- clean Ir(111), band of the Mo-O stretch of O bonded to Ir and Mo (one mode per cell) at the reacting site after the step MoO2Cl* → MoO2* + Cl* (earlier: MoO2Cl2 dissociates at its bond to Cl), cell area 1.0 nm²: rev-vdW-DF2 (remark: not checked against measurements; the product may have lower forms) infrared intensity per cell for polarization perpendicular to the surface 0.1 km/mol
- Al(acac)(CH3)* on Al-terminated NiAl(100), acac: acetylacetonate: r²SCAN+rVV10//rev-vdW-DF2 (remark: the same calculation in rev-vdW-DF2 missed its lab check) E_form using solid Al and CH4, H2O and H2 gases as references 1.52 eV
- hydroxylated hexagonal La2O3(0001) (10.0 OH/nm²), C atom (in C12H29N3Ta; bonded to 3 H and C; one of 7 alike) of the adsorbed product of the step O-H* + Ta(NtBu)(NEt2)3 → O-Ta(NtBu)(NEt2)2* + HNEt2, adsorbed at a surface density of 0.83 × 10¹⁴ per cm²: PBEsol ΔSCF on r²SCAN+rVV10 geometries (remark: not checked against measurements; one of several forms of this termination; the surface is metastable, as it has a lower form; the product may have lower forms; a little less sure, as it converged slowly) core-level C 1s binding-energy shift (relative to C bonded to 3 H and C in gaseous Ta(NtBu)(NEt2)3, C-C 1.53 Å) -1.44 eV
- [WO2(C6H4O2)2]²⁻(aq), octahedral, singlet, ligand bound by 4 phenolic O; ligand, in any protonation state: catecholate: ωB97M-V/SMD//B3LYP-D4 with 12 explicit outer waters net IAO charge on the outer-sphere waters -0.50 e